[HSE06] CaLaMg4 (Imm2, No. 44), constrained to the CaLaIn4 lattice: wavenumber of the lowest-lying optical phonon at the Brillouin zone centre (negative if imaginary) = 64.48 cm⁻¹
[PBEsol] Sr2HfSe4 (I4/mmm, No. 139): wavenumber of the lowest-lying optical phonon at the Brillouin zone centre (negative if imaginary) = -50.39 cm⁻¹
[r²SCAN] calcium tin oxide (C2/m, No. 12): wavenumber of the lowest-lying optical phonon at the Brillouin zone centre (negative if imaginary) = 64.51 cm⁻¹, direction-averaged optical dielectric constant = 3.584, static refractive index n(0) averaged over directions = 1.893
[r²SCAN] Na4TlI5 (Immm): wavenumber of the lowest-lying optical phonon at the Brillouin zone centre (negative if imaginary) = 26.12 cm⁻¹
[LDA] ZnTiGa2 (P4/mmm), on the lattice of MgTiGa2: wavenumber of the lowest-lying optical phonon at the Brillouin zone centre (negative if imaginary) = 130.6 cm⁻¹
[r²SCAN] CsPbI3 (Cmcm): wavenumber of the lowest-lying optical phonon at the Brillouin zone centre (negative if imaginary) = 22.68 cm⁻¹, direction-averaged optical dielectric constant = 4.520, static refractive index n(0) averaged over directions = 2.126 [experiment: CsPbI3 (phase not stated): refractive index = 2.46 (at 435 nm)]
[r²SCAN] Cu2O (Pn-3m), -3% uniaxial strain along [110]: wavenumber of the lowest-lying optical phonon at the Brillouin zone centre (negative if imaginary) = 68.38 cm⁻¹
[MACE-MPA-0 (machine-learned potential)] ZrAuGe2 (P4/nmm, No. 129), constrained to the ZrCuGe2 lattice: wavenumber of the lowest-lying optical phonon at the Brillouin zone centre (negative if imaginary) = 13.24 cm⁻¹